Calculated properties

Within PET-OMat-S (machine-learned potential), the point defect Ge_Si (8-fold site) in tetragonal Fe5USi3 [#123] (site fraction 1/12) is found to have a substitution energy E_sub of 0.84 eV.